Task: estimate the DFT-r2SCAN result for parkerite-type Pd3Bi2Se2.
Answer: N(E_F) 0.28 per eV per atom

Q: What does DFT-r2SCAN give for Pd8AuGe2 [Immm]?
A: The N(E_F) is 0.40 per eV per atom.

Task: estimate the DFT-r2SCAN result for FrCo5Se8 [C2/m].
Answer: N(E_F) 0.083 per eV per atom

Q: What does DFT-r2SCAN give for monoclinic Ru2Ir [Cm, no. 8]?
A: The N(E_F) is 0.79 per eV per atom.

Task: estimate the DFT-r2SCAN result for monoclinic Ca2Pt2Zn3 [C2/m, no. 12].
Answer: N(E_F) 0.45 per eV per atom

Q: What does DFT-r2SCAN give for Y2CoAuC [P4/mmm]?
A: The N(E_F) is 0.41 per eV per atom.

Q: What does DFT-r2SCAN give for δ′-dititanium nitride [I41/amd, no. 141]?
A: The N(E_F) is 0.41 per eV per atom.

Q: What does DFT-r2SCAN give for ScNiGe2 [Immm]?
A: The N(E_F) is 0.39 per eV per atom.

Q: What does DFT-r2SCAN give for tetragonal BaSrMnCu2As2O2 [I4mm, no. 107]?
A: The N(E_F) is 0.29 per eV per atom.

Q: What does DFT-r2SCAN give for YTiMnGe2 [I-4m2]?
A: The N(E_F) is 0.44 per eV per atom.

Q: What does DFT-r2SCAN give for tetragonal Y2Pt4AuSi3 [P-4m2, no. 115]?
A: The N(E_F) is 0.59 per eV per atom.

Task: estimate the DFT-r2SCAN result for orthorhombic Ca2Pd6BAs [Pmmn, no. 59].
Answer: N(E_F) 0.35 per eV per atom